Simulation summary

At the rev-vdW-DF2 level, As in place of one Mo atom 4.4 Å below the Mo(110) surface shows a z(As) − z(top atoms of clean surface) of -4.44 Å, a shift of As from its lattice site of 0.07 Å, a nearest As–Mo separation of 2.70 Å, a Bader charge of the arsenic atom of -0.66 e and a maximum displacement of the host atoms of 0.05 Å.